osbornite (TiN) (biaxially strained by +3% in the (110) plane, cell otherwise fixed) was studied in DFT (LDA), where its mean NN distance equals 2.120 Å, its shortest N–neighbor distance in the first coordination shell equals 2.120 Å and its distance from nitrogen to the furthest atom in its first coordination sphere equals 2.151 Å.
OsSbS in P2_1/c (in the FeSbS lattice) was studied in DFT-PBEsol, where its mean NN distance equals 2.304 Å and its average of the 3 shortest interatomic distances from the Os site equals 2.257 Å.
Within DFT-PBE, LaYAl2O6 in R32 (+3.6% shear strain between [1-100] and [0001]) is found to have a mean NN distance of 1.999 Å, a shortest La–neighbor distance in the first coordination shell of 2.408 Å and a distance from lanthanum to the furthest atom in its first coordination sphere of 2.486 Å.
Within DFT-PBE, Ga5AlN6 in R3 (+1.6% uniaxial strain along [0001], other dimensions held) is found to have a mean NN distance of 1.949 Å, a shortest Al–neighbor distance in the first coordination shell of 1.914 Å and a distance from aluminum to the furthest atom in its first coordination sphere of 1.938 Å.
antiperovskite Ca3BiN (in the Ca3AuN lattice) was studied in DFT-PBEsol, where its mean NN distance equals 2.583 Å and its average of the 12 shortest interatomic distances from the Bi site equals 3.374 Å.
Ba4HfSnPb2O12 in Cmmm (in the Ba4HfSnTi2O12 lattice) was studied in DFT-PBEsol, where its mean NN distance equals 2.184 Å and its average of the 6 shortest interatomic distances from the Pb site equals 2.055 Å.
Ti8Si5Ge3 in P2/m (+4.5% biaxial strain in the (001) plane, other dimensions held) was studied in DFT-PBEsol, where its mean NN distance equals 2.659 Å, its shortest Ti–neighbor distance in the first coordination shell equals 2.630 Å and its distance from titanium to the furthest atom in its first coordination sphere equals 3.099 Å.
stannite Cu2ZnSnSe4 (biaxially strained by +2.4% in the (001) plane, cell otherwise fixed) was studied in DFT-r2SCAN, where its mean NN distance equals 2.479 Å, its shortest Zn–neighbor distance in the first coordination shell equals 2.518 Å and its distance from zinc to the furthest atom in its first coordination sphere equals 2.518 Å.
Within DFT-PBEsol, SrTiO3 in Pm-3m (on the lattice of SrHfO3) is found to have a mean NN distance of 2.218 Å and an average of the 6 shortest interatomic distances from the Ti site of 2.048 Å.
A sheet of WMo2S6 (+3.6% biaxial strain in its plane) was studied in DFT-PBE, where its mean NN distance equals 2.439 Å, its distance between the outermost atomic planes equals 3.057 Å, its shortest S–neighbor distance in the first coordination shell equals 2.438 Å and its distance from sulfur to the furthest atom in its first coordination sphere equals 2.445 Å.
FePb2TaO6 in Fm-3m (on the lattice of ScPb2TaO6) was studied in DFT-PBE, where its mean NN distance equals 2.203 Å and its average of the 6 shortest interatomic distances from the Fe site equals 2.081 Å.
A sheet of PtSe was studied in DFT-r2SCAN, where its mean NN distance equals 2.440 Å, its distance between the outermost atomic planes equals 3.860 Å, its a-axis length equals 3.755 Å and its average of the 3 shortest interatomic distances from the Se site equals 2.440 Å.
Within DFT-PBE, TiCoAg2Al2 in Amm2 (in the TiCoPt2Al2 lattice) is found to have a mean NN distance of 2.580 Å and an average of the 12 shortest interatomic distances from the Ag site of 2.744 Å.
TiAl3 in I4/mmm (in the HfAl3 lattice) was studied in DFT-PBEsol, where its mean NN distance equals 2.806 Å and its average of the 12 shortest interatomic distances from the Ti site equals 2.877 Å.
Mn2PtPd in Pmmm (uniaxial ε_[100] = +3.6%, ε⊥ = 0) was studied in DFT-PBEsol, where its mean NN distance equals 2.697 Å, its shortest Pt–neighbor distance in the first coordination shell equals 2.694 Å and its distance from platinum to the furthest atom in its first coordination sphere equals 2.855 Å.
LiCuGa2S4 in Ama2 was studied in DFT-PBEsol (remark: doubtful), where its mean NN distance equals 2.246 Å.